Calculated properties

formula & case & method & remark & total reaction energy per atom removed [eV] \\
\hline
amorphous HfO2 (6.7 F nm⁻²) & reaction Hf* + 4 F* + HCl(g) → Hf vacancy + HfF3Cl(g) + HF(g) at a top Hf atom (originally bonded to 5 F and 1 O), 1.19 nm² surface cell & rev-vdW-DF2//r²SCAN+rVV10 & r2SCAN+rVV10 missed its lab check on which materials etch; one patch of a glass that a learned potential made; the surface is metastable, as it has a lower form & 3.61 \\
clean (0001)-oriented α-Al2O3 slab & reaction Al* + 3 CH3OH(g) → Al vacancy holding 3 H + Al(OCH3)3(g) at a top Al atom (originally bonded to 3 O), 1.37 nm² surface cell & ωB97M-V//r²SCAN+rVV10 & r2SCAN+rVV10 missed its lab check on which materials etch & -0.37 \\
β-ZrF4(100) with one extra ZrF4 unit & reaction Zr* + 4 F* + 2 SiCl4(g) → ZrF2Cl2(g) + 2 SiFCl3(g) at the added Zr atom (originally bonded to 6 F), 1.54 nm² surface cell & HSE06-D3(BJ)//r²SCAN+rVV10 & r2SCAN+rVV10 missed its lab check on which materials etch & 1.06 \\
β-ZrF4(100) with one extra ZrF4 unit & reaction Zr* + 4 F* + Si(CH3)3(OCH3)(g) → ZrF3(OCH3)(g) + SiF(CH3)3(g) at the added Zr atom (originally bonded to 6 F), 1.54 nm² surface cell & HSE06-D3(BJ)//r²SCAN+rVV10 & r2SCAN+rVV10 missed its lab check on which materials etch & 1.45 \\
fluorinated β-Ga2O3(010) with 11.6 F/nm² & reaction Ga* + 3 F* + 2 Zn(C2H5)2(g) → Ga vacancy + GaF(C2H5)2(g) + 2 ZnF(C2H5)(g) at a top Ga atom (originally bonded to 3 F and 2 O), 1.37 nm² surface cell & ωB97M-V//r²SCAN+rVV10 & r2SCAN+rVV10 missed its lab check on which materials etch; the surface is metastable, as it has a lower form & 4.01 \\
α-AlF3(01-12) with one extra AlF3 formula unit & reaction Al* + 3 F* + 2 PMe3(g) → AlF3(PMe3)2(g) at the added Al atom (originally bonded to 5 F), 1.92 nm² surface cell & r²SCAN+rVV10 & not checked against measurements & 1.18 \\
fluorine-terminated m-ZrO2(-111) with a F surface density of 18.0 nm⁻² & reaction Zr* + 4 F* + 2 Hhfac(g) → Zr vacancy + ZrF2(hfac)2(g) + 2 HF(g) at a top Zr atom (originally bonded to already come out onto the surface, 6.4 Å from its site, and has 6 F), rebuilt surface, 1.33 nm² simulation cell & RPBE//r²SCAN+rVV10 & r2SCAN+rVV10 missed its lab check on which materials etch; the surface has many rebuilt forms, and lower ones may exist; the surface is metastable, as it has a lower form & 1.32 \\
pristine wurtzite ZnO(10-10) & reaction Zn* + 2 HCl(g) + NMe3(g) → Zn vacancy holding 2 H + ZnCl2(NMe3)(g) at a top Zn atom (originally bonded to 3 O), 1.34 nm² surface cell & HSE06-D3(BJ)//r²SCAN+rVV10 & not checked against measurements & -2.24 \\